Computed values

At the rev-vdW-DF2 level, atomic hydrogen adsorbed on molybdenum (110) with chlorine preadsorbed at 8.0 atoms/nm² (A = 1.12 nm²) (remark: this method missed its lab check on clean surfaces) shows a formation energy E_f with respect to gaseous H2 of -0.48 eV and a change in adsorption energy relative to the clean surface (positive = weaker binding) of 0.23 eV. According to rev-vdW-DF2, SiH3SiH on a C54 TiSi2(131) surface terminated by both Si and Ti atoms (indexed with a < b < c) (remark: this method missed its lab check; an adsorbate has partly split) has a formation energy (reference species: SiH4(g), H2(g)) of -1.84 eV.